Computed values

Cu2ZnGeTe4 (I-42m) | r2SCAN+rVV10 | rms displacement of Te along c at 298 K: 0.103 angstrom | Te RMS displacement ⊥ c at 298 K: 0.103 angstrom